DFT results

We ran HSE06 (relaxed in HSE06) on a peroxide defect formed by hole self-trapping (charge state +2) in amorphous In-Ga-Zn-O (In:Ga:Zn = 10:1:1) (remark: a learned potential made the glass; not checked against measurements, and a related check on crystals missed) and found that its standard deviation over sites at the top of the valence band of the effective correlation energy U is 0.15 eV.

When self-trapped holes (a peroxide at charge +2) in amorphous In-Ga-Zn oxide (In:Ga:Zn = 4:1:1) is calculated with HSE06 (relaxed in HSE06) (remark: a learned potential made the glass; not checked against measurements, and a related check on crystals missed), the standard deviation over sites at the top of the valence band of the effective correlation energy U is 0.33 eV.